wurtzite AlN (P63mc), C on N's site next to C on N's site, charge -1, spin 1/2, about Cs symmetry, nucleus: Al with 1 C at 1.91 Å and 3 N at 1.91 to 1.93 Å, 1.91 Å from the atom with the most spin by DFT-HSE06 (remark: the isotropic part lacks core polarization) -> ²⁷Al isotropic hyperfine coupling constant 9.98 MHz, ²⁷Al anisotropic hyperfine constant b (A∥ = a + 2b) 1.96 MHz
α-Al2O3 (R-3c), Ca on Al's site next to Ge on Al's site, charge +1, spin 1/2, about C1 symmetry, nucleus: Al with 6 O at 1.80 to 2.01 Å, 1.99 Å from the atom with the most spin by PBEsol on HSE06 geometries (remark: the isotropic part lacks core polarization) -> ²⁷Al isotropic hyperfine coupling constant -12.3 MHz, ²⁷Al anisotropic hyperfine constant b (A∥ = a + 2b) 0.64 MHz